compound; space group; system; theory; remark; average electron effective mass [m0]; expt.
WO3; #167; -; r2SCAN meta-GGA; doubtful; 0.29; WO3 (P21/c): electron mass = 0.9 m_e (298 K, approximate value)
Sn2S3Se; #8; -; rev-vdW-DF2; doubtful; 0.38; -
NbSe2IBr; P-1; sheet, 1 layer; r²SCAN+D3(BJ); -; 0.85; -
PbGeGa2F10; #5; -; DFT-LDA; -; 0.62; -